Computed values

With r2SCAN+rVV10 shifted to the HSE06 gap, we obtain for C7H8BrNO (P-1) a refractive index n at 31° from [100] (λ = 589 nm) of 1.66, a refractive index at 46° from [001] at a wavelength of 589 nm of 1.77 and a n (λ = 589 nm, E at 22° to b) of 1.97.
With r2SCAN+rVV10 shifted to the HSE06 gap, we obtain for BaMg2BiSb (barium magnesium bismuth antimonide) (No. 156) a n_⊥c (λ = 589 nm) of 4.13 and a RI at 589 nm (along c) of 4.52.
With r2SCAN shifted to the HSE06 gap, we obtain for CaPdF6 (calcium palladium fluoride) (No. 166) a n_⊥c (λ = 589 nm) of 1.76 and a RI at 589 nm (along c) of 1.91.
With r2SCAN+rVV10 shifted to the HSE06 gap, we obtain for Cs2OsBr2F4 (Fmmm) a n_a(589 nm) of 2.00, a refractive index at 589 nm for light polarized along b of 1.72 and a RI at 589 nm (along c) of 1.68.
With r2SCAN+U shifted to the HSE06 gap, we obtain for CaCoP2O7 (P-1) a refractive index n at 34° from [100] (λ = 589 nm) of 1.69, a n (λ = 589 nm, E at 28° to b) of 1.70 and a refractive index at 9° from [001] at a wavelength of 589 nm of 1.72.
Calculations on Cu2NiV3(PO4)6 (No. 1) with r2SCAN+U shifted to the HSE06 gap yield a refractive index at 45° from [001] at a wavelength of 589 nm of 1.92, a refractive index n at 58° from [100] (λ = 589 nm) of 2.04 and a n (λ = 589 nm, E at 35° to b) of 2.16.
With r2SCAN shifted to the HSE06 gap, we obtain for barium germanate (No. 15) a refractive index at 4° from [001] at a wavelength of 589 nm of 1.77, a refractive index at 589 nm for light polarized along b of 1.80 and a n (λ = 589 nm, E nearly ⊥ bc) of 1.80. Experiment gives BaGeO3 (hexagonal) a refractive index of 1.726 (at 589 nm, greatest principal value).
With r2SCAN+rVV10 shifted to the HSE06 gap, we obtain for Na3Pm2BiSe6 (sodium promethium bismuth selenide) (No. 12) a refractive index along c* at a wavelength of 589 nm of 2.67, a refractive index at 589 nm for light polarized along b of 2.89 and a n_a(589 nm) of 2.90.
With r2SCAN+rVV10 shifted to the HSE06 gap, we obtain for HgNp2Br8 (mercury neptunium bromide) (No. 12) a refractive index at 43° from [001] at a wavelength of 589 nm of 2.01, a refractive index at 589 nm for light polarized along b of 2.23 and a refractive index n at 13° from [100] (λ = 589 nm) of 2.44.
Calculations on CaMgMnCl6 (calcium magnesium manganese chloride) (No. 102) with r2SCAN+U shifted to the HSE06 gap yield a n_⊥c (λ = 589 nm) of 1.74 and a RI at 589 nm (along c) of 1.76.
Calculations on La3BiS6 (lanthanum bismuth sulfide) (No. 148) with r2SCAN+rVV10 shifted to the HSE06 gap yield a n_⊥c (λ = 589 nm) of 2.73 and a RI at 589 nm (along c) of 2.65.
With r2SCAN shifted to the HSE06 gap, we obtain for Li2Sr4Al2Ta2ON8 (No. 14) a refractive index at 4° from [001] at a wavelength of 589 nm of 2.23, a refractive index at 589 nm for light polarized along b of 2.26 and a n (λ = 589 nm, E nearly ⊥ bc) of 2.28.
Calculations on Cs2SiTeS2 (No. 12) with r2SCAN+rVV10 shifted to the HSE06 gap yield a refractive index at 589 nm for light polarized along b of 1.95, a refractive index at 21° from [001] at a wavelength of 589 nm of 2.05 and a refractive index n at 15° from [100] (λ = 589 nm) of 2.17.
Calculations on TlNi(CO3)2 (No. 148) with r2SCAN+U shifted to the HSE06 gap yield a n_⊥c (λ = 589 nm) of 2.24 and a RI at 589 nm (along c) of 2.12.
With r2SCAN shifted to the HSE06 gap, we obtain for yttrium oxyorthogermanate (No. 15) a refractive index at 589 nm for light polarized along b of 1.82, a refractive index along c* at a wavelength of 589 nm of 1.84 and a n_a(589 nm) of 1.85. As measured, Y2GeO5 (phase not stated) has a refractive index of 1.848.
With r2SCAN+U shifted to the HSE06 gap, we obtain for CaFeZrNbO7 (No. 9) a refractive index n at 7° from [100] (λ = 589 nm) of 2.16, a refractive index at 589 nm for light polarized along b of 2.21 and a refractive index at 589 nm nearly normal to the ab plane of 2.24.